Calculated properties

With revPBE, we obtain for hexagonal HfMn in P$\bar{6}$m2, No. 187 (remark: not the ground state) an electronic density of states near the Fermi level (within about 0.2 eV) of 0.912 states/eV per atom, an avg. Fermi velocity v$_F$ of 2.834 10⁵ m/s, a spin polarisation in the vicinity of the Fermi level of -11.40 % and a highest spin magnetic moment among all atomic sites of 3.106 μB. Calculations on cubic Mn$_3$RhN in Pm$\bar{3}$m, No. 221 (under biaxial strain of +3.6% in the (001) plane) with r²SCAN (remark: doubtful) yield an electronic density of states near the Fermi level (within about 0.2 eV) of 1.429 states/eV per atom. With r²SCAN, we obtain for rhombohedral lithium osmate in R$\bar{3}$c, No. 167 an electronic density of states near the Fermi level (within about 0.2 eV) of 0.529 states/eV per atom. With GGA-PBE, we obtain for trigonal ordered W$_{0.5}$Mo$_{0.5}$N in P3m1, No. 156 (under uniaxial strain of +2.25% in the [0001] direction) an electronic density of states near the Fermi level (within about 0.2 eV) of 0.693 states/eV per atom, a strain energy per atom of 7.982 meV/atom and a uniaxial tensile stress (negative in compression) of 9.977 GPa. Calculations on tetragonal LaIrGe$_3$ in I4mm, No. 107 ((001) biaxial strain, ε$_∥$ = +2%, ε$_⊥$ = 0) with GGA-PBEsol yield an electronic density of states near the Fermi level (within about 0.2 eV) of 0.325 states/eV per atom, a strain energy per atom of 12.03 meV/atom and an average in-plane stress (tensile positive) of 4.815 GPa. With GGA-PBE, we obtain for orthorhombic ordered PtGe$_{0.5}$Si$_{0.5}$ in Pmc2$_1$, No. 26 an electronic density of states near the Fermi level (within about 0.2 eV) of 0.238 states/eV per atom. Calculations on orthorhombic ZrTaGe₂ in No. 71 with WC yield an electronic density of states near the Fermi level (within about 0.2 eV) of 0.458 states/eV per atom and an avg. Fermi velocity v$_F$ of 5.921 10⁵ m/s. Calculations on osbornite (titanium(III) nitride) with r²SCAN yield an electronic density of states near the Fermi level (within about 0.2 eV) of 0.407 states/eV per atom and an avg. Fermi velocity v$_F$ of 7.312 10⁵ m/s. With GGA-PBE, we obtain for hexagonal CaCdGeSe$_3$ in P$\bar{6}$, No. 174 an electronic density of states near the Fermi level (within about 0.2 eV) of 0.447 states/eV per atom, a Hill shear modulus of 9.55 GPa, a Young's modulus (Voigt–Reuss–Hill average) of 26.61 GPa, a C$_{11}$ of 61.07 GPa, a C$_{12}$ of 43.52 GPa and a C$_{13}$ of 19.48 GPa. Calculations on monoclinic Cu$_2$Ni$_3$Sn$_2$ in Cm, No. 8 (under biaxial strain of +2.4% in the (100) plane) with GGA-PBE yield an electronic density of states near the Fermi level (within about 0.2 eV) of 0.624 states/eV per atom, a strain energy per atom of 3.266 meV/atom and an average in-plane stress (tensile positive) of 1.194 GPa. Calculations on rutile niobium(IV) oxide with GGA-PBEsol yield an electronic density of states near the Fermi level (within about 0.2 eV) of 0.511 states/eV per atom. Calculations on rhombohedral ordered Hf$_{0.5}$Zr$_{0.5}$C in R$\bar{3}$m, No. 166 with rSCAN yield an electronic density of states near the Fermi level (within about 0.2 eV) of 0.128 states/eV per atom. Calculations on cubic SrTl in Pm$\bar{3}$m, No. 221 (under biaxial strain of +2.4% in the (001) plane) with r²SCAN yield an electronic density of states near the Fermi level (within about 0.2 eV) of 0.534 states/eV per atom, an avg. Fermi velocity v$_F$ of 8.557 10⁵ m/s and an average in-plane stress (tensile positive) of 1.143 GPa. Calculations on cubic LiPtGa$_2$ in Fm$\bar{3}$m, No. 225 with r²SCAN yield an electronic density of states near the Fermi level (within about 0.2 eV) of 0.220 states/eV per atom and an avg. Fermi velocity v$_F$ of 11.11 10⁵ m/s. With DFT-LDA, we obtain for orthorhombic ordered Sn$_{0.5}$Ge$_{0.5}$Te in Pmc2$_1$, No. 26 an electronic density of states near the Fermi level (within about 0.2 eV) of 0.028 states/eV per atom. Calculations on Li2HgBi in F-43m (on the lattice of Li2AuBi) with r²SCAN+SOC yield an electronic density of states near the Fermi level (within about 0.2 eV) of 0.583 states/eV per atom and an avg. Fermi velocity v$_F$ of 4.908 10⁵ m/s.